- freestanding (001)-oriented ZrO2 thin film 6 cation layers thick, cut from the ferroelectric orthorhombic Pca2_1 phase, polar axis c, at -1.5% biaxial strain, with 1 × (OH⁻ added on the positive face and H⁺ added on the negative face) per 26 Å² cell: HSE06 on r2SCAN+rVV10 geometries (remark: not checked against measurements; sensitive to the arrangement of H; the k-mesh can miss a band edge) ionisation energy (polarization's positive face) 6.97 eV, ionisation energy (polarization's negative face) 7.39 eV, electron affinity (polarization's positive face) 2.43 eV, electron affinity (polarization's negative face) 2.85 eV, calculated band gap (counting any surface states) 4.55 eV
- free-standing (-111) slab of monoclinic (P21/c) HfO2 with 5 cation layers, with 1 H2O taken up on each face per 44 Å² cell: r2SCAN+rVV10 (remark: not checked against measurements; sensitive to the arrangement of H; the k-mesh can miss a band edge) ionisation energy (mean of both faces) 6.46 eV, electron affinity (mean of both faces) 1.81 eV, calculated band gap (counting any surface states) 4.65 eV
- freestanding (101)-oriented Hf0.5Zr0.5O2 thin film 4 cation layers thick, cut from the ferroelectric orthorhombic Pca2_1 phase, polar axis c, Hf and Zr in alternate planes, 1×2 cell, with 1 × (O²⁻ added on the positive face and O²⁻ taken off on the negative face) per 74 Å² cell: one-shot HSE06 on r2SCAN+rVV10 orbitals and geometries (remark: this method missed its lab check; it may have no barrier to the lower form; only metastable; the k-mesh can miss a band edge) ionisation energy (from the bulk band edge, polarization's positive face) 7.47 eV, ionisation energy (from the bulk band edge, polarization's negative face) 7.30 eV